Calculated properties

We ran PBEsol on r2SCAN+rVV10 geometries on perovskite SrTiO3 with 1 Ba for Sr and 1 Hf for Ti in 8 formula units (one quasi-random cell, stress-free, space group R3, pseudocubic axes a ≤ b ≤ c) (remark: not checked against measurements) and found that its mean Born effective charge of Ti along a is 6.63 e, its mean Born effective charge of Ti along b is 6.63 e, its mean Born effective charge of Ti along c is 6.63 e, its mean Born effective charge of Hf along a is 6.52 e, its mean Born effective charge of Hf along b is 6.52 e and its mean Born effective charge of Hf along c is 6.52 e.